Formula, Method, Remark, Length of the breaking Ir-F bond in the transition state [Å], "F–H distance in the transition state, forming bond [Å]", "Transition-state imaginary-mode wavenumber with immobile slab atoms, sign dropped [cm^-1]", net Bader charge of the adsorbate at the transition state [e], ΔE_ZPE‡ for the forward reaction [eV]
the reaction IrF* + H* → Ir* + HF* on Ir(211), rev-vdW-DF2, "the saddle is only one stage's, and another may be higher; DFT didn't follow the whole path", 2.11, 1.25, 1010, -0.04, -0.07